{"formula": "molybdenum atom in place of scandium at the Σ5 [001](310) symmetric tilt grain boundary in L12 Al₃Sc", "case": "one solute atom per 1.06 nm²", "xc": "DFT-PBEsol", "remark": "not checked against measurements", "segregation energy from a substitutional site in bulk Al3Sc (negative if bound) (most stable site) [eV]": -0.70}
{"formula": "Dy2O3", "sg": "Ia-3", "case": "interstitial W", "xc": "hybrid DFT (HSE06)", "remark": "a lower state may be missing; this method missed its lab check on levels", "zero phonon line (hole capture at charge +2) [eV]": 3.15, "relaxation energy (hole capture at charge +2) [eV]": 0.85, "mean phonon energy (hole capture at charge +2) [meV]": 58, "lower bound on the Huang Rhys factor (hole capture at charge +2)": 14.7, "classical barrier to nonradiative capture (hole capture at charge +2) [eV]": 1.56, "emission peak if radiative (hole capture at charge +2) [eV]": 2.30}
{"formula": "a-SiCN:H (39 at.% H, Si₃₆N₂₂C₂₈H₅₄)", "case": "reaction Si-CH3 + H2 → Si-H + CH4 of one molecule with one Si-CH3 bond, lowest found in a search over such bonds", "xc": "PBE0-D3(BJ) on r²SCAN+rVV10 geometries", "remark": "barely checked against measurements; the glass is a bond-switching model; probably about 0.2 eV too low, to judge by coupled cluster on molecules", "transition-state energy (relative to the free gas and the empty glass) [eV]": 2.56}
{"formula": "the reaction Co(EtCp)2* → Co(cyclo[C(CHCH3)CHCHCHCH])(EtCp)* + H* on Co(0001)", "xc": "rev-vdW-DF2", "remark": "this method missed its lab check", "activation barrier from the adsorbed reactant [eV]": 0.67, "energy of the transition state relative to the gas-phase reactant [eV]": -1.16}
{"formula": "SiHCl₃ adsorbed on H-terminated Si(100)-(2×1) with one H per dimer atom", "case": "coverage 0.85 per nm², intact", "xc": "RPBE-D3//r²SCAN+rVV10", "remark": "not checked against measurements", "adsorption energy (negative if bound) [eV]": -0.30}
{"formula": "the gas-phase dissociation Ru(allyl)(cod) → Ru(allyl) + cod", "case": "cod: 1,5-cyclooctadiene", "xc": "B2GP-PLYP-D3(BJ)//ωB97X-D3(BJ)", "remark": "not checked against measurements", "bond dissociation energy at 0 K [eV]": 3.32}
{"formula": "non-crystalline Ta₂O₅ with 4.7 surface OH groups per square nanometer", "case": "reaction [C5H7O2]* + MoCl5 → Cl* + [C5H7O2]MoCl4* at a full inhibitor layer of acetylacetone (enol) (bound by Hacac + OH* → C5H7O2* + H2O; 3.1 per nm²), less one molecule per cell,, 1.27 nm² cell", "xc": "optB88-vdW//r²SCAN+rVV10", "remark": "not checked against measurements; in the adsorbed product the ligand only bridges to the surface; one patch of a glass that a learned potential made; the slab has a lower form", "reaction energy (from the separated reactants to the adsorbed products) [eV]": -1.05}
{"formula": "Al- and F-doped o-ZrO₂ (Pca2₁), Al on 12.5% of cation sites and F on 6.25% of anion sites", "case": "stress-free, one quasi-random Zr28Al4O60F4 cell, uniform polarization reversal through the tetragonal structure", "xc": "r²SCAN+rVV10", "remark": "not checked against measurements; the polar phase is strongly distorted; a more distorted form of the stress-free polar phase is lower", "switching barrier [meV per formula unit]": 34.3, "energy of the reversed state relative to the start, with the dopants left in place [meV per formula unit]": 29.3, "spontaneous polarization (half the charge switched along c) [μC/cm²]": 27.0}